Computed values

DFT (PBE) predicts that the (11-20) facet of Na2NbO6Ta (space group R-3) (8.2 Å thick layer) (remark: doubtful: it includes the strain energy of another functional's geometry) has a surface energy of 1.04 J/m².

DFT (PBEsol) predicts that the (010) facet of AlAs2Ga (space group Cm) (10.1 Å thick layer) has a surface energy of 0.76 J/m².

PBEsol+D3 predicts that the (010) facet of InS (space group Pnnm) (10.7 Å thick layer) (remark: doubtful: it includes the strain energy of another functional's geometry) has a surface energy of 0.95 J/m².

DFT (PBEsol) gives the (001) facet of rock-salt ClK (6.2 Å thick layer) a surface energy of 0.13 J/m². In experiments on the (001) surface of ClK (Fm-3m), the surface energy is 0.11 J/m² ((001) face, extrapolated to 0 K, cleavage or contact angle).

SevenNet-0 (machine-learned potential) predicts that the (001) facet of GeNi2Si (space group P2_1/m) (11.3 Å thick layer) has a surface energy of 1.00 J/m².

DFT (PBEsol) gives the (010) facet of AlAs2Ga3P2 (space group Cm) (3.9 Å thick layer) a surface energy of 0.65 J/m².

PET-OMAD-S (machine-learned potential) gives the (010) facet of MoTaW (space group Fmm2) (9.2 Å thick layer) a surface energy of 3.02 J/m².

SevenNet-0 (machine-learned potential) gives the (001) surface of AgTcO4 (space group I41/a) (8.3 Å film) a surface energy of 0.12 J/m².

DFT (PBE) predicts that the (11-20) surface of AgAl (space group R-3m) (13.3 Å film) has a surface energy of 0.81 J/m².

SevenNet-l3i5 (machine-learned potential) gives the (111) surface of L12 Fe3Pt (space group Pm-3m) (4.2 Å film) a surface energy of 1.11 J/m².

DFT (PBEsol) gives the (10-10) facet of F6HfLi2 (space group P-31m) (8.6 Å thick layer) a surface energy of 0.28 J/m².

DFT (PBE) gives the (010) facet of FeB-type SiTi (space group Pnma) (7.3 Å thick layer) a surface energy of 1.91 J/m².